DFT results

Q: What does PBE0 give for a substitutional Sc impurity at the Zr site neighboring a substitutional Ti impurity at the Zr site in baddeleyite (ZrO2) (remark: the host may rearrange around Sc_Zr–Ti_Zr(+1))?
A: The complex binding energy ((Sc_Zr–Ti_Zr) (q = +1) from Sc_Zr (q = 0) + Ti_Zr (q = +1), isolated defects minus complex) is 0.11 eV.

Task: estimate the r²SCAN result for a substitutional Nb impurity at the Hf site neighboring an O monovacancy in monoclinic HfO2 in P21/c.
Answer: complex binding energy ((Nb_Hf–V_O) (q = +3) from Nb_Hf (q = +1) + V_O (q = +2), isolated defects minus complex) -0.36 eV, complex binding energy ((Nb_Hf–V_O) (q = +2) from Nb_Hf (q = +1) + V_O (q = +1), isolated defects minus complex) 0.20 eV, complex binding energy ((Nb_Hf–V_O) (q = +1) from Nb_Hf (q = 0) + V_O (q = +1), isolated defects minus complex) 0.59 eV, complex binding energy ((Nb_Hf–V_O) (q = 0) from Nb_Hf (q = 0) + V_O (q = 0), isolated defects minus complex) 0.69 eV, complex binding energy ((Nb_Hf–V_O) (q = -1) from Nb_Hf (q = -1) + V_O (q = 0), isolated defects minus complex) 0.59 eV and complex binding energy ((Nb_Hf–V_O) (q = -2) from Nb_Hf (q = -1) + V_O (q = -1), isolated defects minus complex) 0.56 eV

Q: What does HSE06 give for a substitutional Al impurity at the Si site neighboring interstitial F in α-quartz SiO2 in P3221 (remark: Al_Si–F_i can rearrange into a lower defect; F_i can rearrange into a lower defect)?
A: The complex binding energy ((Al_Si–F_i) (q = -1) from Al_Si (q = -1) + F_i (q = 0), isolated defects minus complex) is 0.45 eV and the complex binding energy ((Al_Si–F_i) (q = -2) from Al_Si (q = -1) + F_i (q = -1), isolated defects minus complex) is -1.04 eV.

Q: What does PBE0 give for a substitutional Al impurity at the Ga site neighboring a substitutional Ge impurity at the Ga site in monoclinic Ga2O3?
A: The complex binding energy ((Al_Ga–Ge_Ga) (q = +1) from Al_Ga (q = 0) + Ge_Ga (q = +1), isolated defects minus complex) is 0.01 eV.

Q: What does HSE06 give for a substitutional B impurity at the Ga site neighboring a substitutional In impurity at the Ga site in wurtzite GaN in P63mc?
A: The complex binding energy (Fermi level at the valence band maximum, isolated defects minus complex) is 0.23 eV, the complex binding energy (Fermi level in the middle of the gap, isolated defects minus complex) is 0.15 eV, the complex binding energy (Fermi level at the conduction band minimum, isolated defects minus complex) is 0.15 eV and the complex binding energy (neutral pair from neutral constituents, isolated defects minus complex) is 0.15 eV.

Q: What does HSE06 give for Al on Hf's site next to Si on Hf's site in HfZrO4 in Pc (an ordered alloy) (remark: some electrons of Al_Hf–Si_Hf(-3) may be the host's own; some electrons of Si_Hf(-2) may be the host's own)?
A: The complex binding energy (Fermi level at the conduction band minimum, isolated defects minus complex) is 0.53 eV.

Task: estimate the r²SCAN result for B on Si's site next to interstitial F in 4H-SiC in P63mc (remark: B_Si–F_i can rearrange into a lower defect).
Answer: complex binding energy ((B_Si–F_i) (q = 0) from B_Si (q = -1) + F_i (q = +1), isolated defects minus complex) 1.93 eV and complex binding energy ((B_Si–F_i) (q = -2) from B_Si (q = -1) + F_i (q = -1), isolated defects minus complex) -0.57 eV

Q: What does PBE0 give for a substitutional Ca impurity at the Al site neighboring a substitutional S impurity at the N site in wurtzite AlN in P63mc?
A: The complex binding energy ((Ca_Al–S_N) (q = +2) from Ca_Al (q = +1) + S_N (q = +1), isolated defects minus complex) is -0.14 eV, the complex binding energy ((Ca_Al–S_N) (q = +1) from Ca_Al (q = 0) + S_N (q = +1), isolated defects minus complex) is 0.15 eV and the complex binding energy ((Ca_Al–S_N) (q = 0) from Ca_Al (q = -1) + S_N (q = +1), isolated defects minus complex) is 0.41 eV.

Task: estimate the HSE06 result for a substitutional Cl impurity at the O site neighboring a substitutional Mg impurity at the Al site in alpha-Al2O3.
Answer: complex binding energy ((Cl_O–Mg_Al) (q = +2) from Cl_O (q = +1) + Mg_Al (q = +1), isolated defects minus complex) 1.00 eV and complex binding energy ((Cl_O–Mg_Al) (q = 0) from Cl_O (q = +1) + Mg_Al (q = -1), isolated defects minus complex) 0.78 eV